DFT results

Ba2MoO5 in No. 107 by AM05 -> electron effective mass m* 2.27 m0
Pb2Zn2SeTe3 in No. 156 by DFT-LDA -> electron effective mass m* 0.10 m0
Ba2LaNbO6 in No. 12 by GGA-PBEsol -> electron effective mass m* 0.77 m0
Mo4Te7Se in No. 8 by DFT-LDA (remark: doubtful) -> electron effective mass m* 0.68 m0
KNbS2 in P-6m2 by vdW-DF-C09 -> electron effective mass m* 0.84 m0
C18H10Cl2O2S2 in No. 14 by r2SCAN+D3(BJ) -> electron effective mass m* 1.58 m0
Sr3Ca3HfO8 in C2/m, +2% uniaxial strain along [001], other dimensions held by r²SCAN -> electron effective mass m* 0.61 m0
Sn2ZrGe3Se12 in No. 1 by r²SCAN -> electron effective mass m* 1.66 m0